Task: estimate the BEEF-vdW on rescaled rev-vdW-DF2 geometries result for one Nb atom filling a single Al vacancy in the top atomic layer of the Al-terminated (100) facet of NiAl (remark: the same calculation in rev-vdW-DF2 missed its lab check on pure metals).
Answer: segregation energy (from the like site 5.7 Å deep, negative if this site is favored) -0.49 eV